First-principles data

According to r2SCAN, the (010) surface of Sr2EuSbO6 in P21/c has a surface energy of 1.20 J/m². At the r2SCAN+U level, Ce5O12V2 in #12 shows a density of 6.30 g/cm³, an energy above competing phases of 15 meV/atom and a states at Fermi level of 0.99 per eV per atom. According to r2SCAN, pyrochlore Ca2Ir2O7 has a formation energy of -1.79 eV per atom. At the r2SCAN level, GaLi2Ni in #216 shows a phonon-limited resistivity at 300 K along the best direction of 8.24 μΩ cm. According to r2SCAN, Cu5GeZn2 in #139 has a product of λ and the phonons' mean square energy of 84.5 meV² and a logarithmic mean energy of the phonons that couple in r2SCAN of 14.0 meV. At the r2SCAN level, N6Ta5 in #193 shows a resistivity at 300 K of 139.3 μΩ cm. According to r2SCAN, a (11-24)-oriented B4CrTa surface in #191 has a work function of 4.60 eV. According to derived from AMSET without the carriers' screening of phonons (r2SCAN's bands fitted to HSE06's, with spin-orbit coupling), and from the phonons' Boltzmann equation (r2SCAN+rVV10), CIPS (CIPS) has a peak figure of merit with electrons at 900 K for the lattice scaled from 300 K of 0.321. According to r2SCAN+rVV10, a (112)-oriented AuIn3Pd4 surface in #123 has a surface energy of 1.27 J/m². According to PBEsol, In2MgTi in #123 has a shear modulus of 51 GPa and a Young's modulus of 126 GPa. At the r2SCAN+rVV10 level, a (011)-oriented Sc2TeY surface in #63 shows a surface energy of 1.20 J/m². At the r2SCANh level, wolframite indium niobate shows a net magnetic moment of 0.00 μB per atom. At the r2SCAN level, Ge2Nd3Rh2 in #57 shows a bulk modulus of 96 GPa. At the r2SCAN level, Bi3S6Sc in #148 shows a lattice thermal conductivity along a at 300 K by the Boltzmann equation in r2SCAN of 1.20 W/(m K), a lattice thermal conductivity along b at 300 K by the Boltzmann equation in r2SCAN of 1.20 W/(m K), a lattice thermal conductivity along c at 300 K by the Boltzmann equation in r2SCAN of 1.08 W/(m K), a free path beyond which half of the heat is carried at 300 K by the Boltzmann equation in r2SCAN of 38.1 nm, a mean lattice thermal conductivity with one isotope of each element at 300 K by the Boltzmann equation in r2SCAN of 1.16 W/(m K) and a share of the heat-carrying phonons' scattering that is by four-phonon collisions at 300 K by the Boltzmann equation in r2SCAN of 12.2 %. According to HSE06, on the structure from r2SCANh, La3O3Sb in #12 has an electronic permittivity in HSE06 of 7.38. According to derived from AMSET without the carriers' screening of phonons (r2SCAN's bands fitted to HSE06's, with spin-orbit coupling), and from the phonons' Boltzmann equation (r2SCAN+rVV10), bismuth disulfide in #12 has a peak figure of merit with holes at 600 K for the lattice scaled from 300 K of 0.793. At the r2SCAN+rVV10 level, AsBiHg in #156 shows a net magnetic moment of 0.00 μB per atom. According to Boltzmann equation in r2SCAN+rVV10, AcN in P63mc (temperature: 300, grain: 2) has a mean lattice thermal conductivity at 300 K by the Boltzmann equation in r2SCAN of 22.19 W/(m K), a lattice thermal conductivity in its worst direction at 300 K by the Boltzmann equation in r2SCAN of 19.93 W/(m K), a ratio of the best direction's lattice thermal conductivity to the worst's at 300 K by the Boltzmann equation in r2SCAN of 1.34, a mean width of the phonons, as a share of their frequency, at 300 K by the Boltzmann equation in r2SCAN of 0.89 %, a share of the lattice thermal conductivity that is tunnelling between modes at 300 K by the Boltzmann equation in r2SCAN of 0.26 % and a mean lattice thermal conductivity in grains of 2 nm at 300 K by the Boltzmann equation in r2SCAN of 1.39 W/(m K). According to strained cells' levels (r2SCAN, without spin-orbit coupling), zinc-blende gallium antimonide has an electrons' deformation potential of 8.7 eV. According to r2SCAN, Y2SiTe in R-3m has a formation energy of -1.30 eV per atom. According to r2SCAN, LaNi3Rh2 in #65 has a shear modulus of 68 GPa and a Young's modulus of 180 GPa. According to r2SCAN, a (110)-oriented Ga6La4O15 surface in #46 (remark: perhaps lowered by a distortion) has a surface energy of 1.35 J/m². At the a photodiode's simulation (drift-diffusion, with HSE06's gap and AMSET on r2SCAN's bands) level, cubic LaAlO3 in Pm-3m (remark: for evenly absorbed light, since the calculation absorbs none) shows a photodiode bandwidth of 3.60 GHz and a saturation current density of 2882.2 A/cm². At the r2SCAN+rVV10 level, CsK2SnTe3 in #14 shows a density of 4.05 g/cm³, an energy above competing phases of 6 meV/atom and a cohesive energy of 2.95 eV/atom. According to r2SCAN+D4, α-titanium nitride bromide in #59 has a bulk modulus of 45 GPa. At the r2SCAN with the gap of HSE06, with independent particles level, BaCoO2 in #152 shows a film's extinction coefficient k at 365 nm of 0.30 and a film's refractive index n at 365 nm of 2.33. According to r2SCAN with the gap of HSE06, with independent particles, SrCaTi2O6 in Pmc21 has a film's extinction coefficient k at 532 nm of 0.00 and a film's refractive index n at 532 nm of 2.29. At the r2SCAN level, AlPu2Si2 in #127 shows a largest atomic moment of 4.93 μB, a magnetisation of 0.00 T, a size of the spin polarisation at Fermi level of 0.00 % and a lead of parallel spins over the best other order of -29 meV per magnetic atom. According to r2SCAN, Ba3C3CoN3 in #176 has a formation energy of -0.73 eV per atom. According to Boltzmann equation in r2SCAN+rVV10, Cu2Se2SnTe2Zn in #5 has a share of the lattice thermal conductivity that is tunnelling between modes at 300 K by the Boltzmann equation in r2SCAN of 1.49 % and a mean width of the phonons, as a share of their frequency, at 300 K by the Boltzmann equation in r2SCAN of 1.88 %. At the HSE06+D3 level, Cl3LiPb in #36 shows a volume of 26.1 Å³ per atom. According to r2SCAN, the (121) surface of La3IrSn in Pnma (remark: perhaps lowered by a distortion) has a surface energy of 0.82 J/m².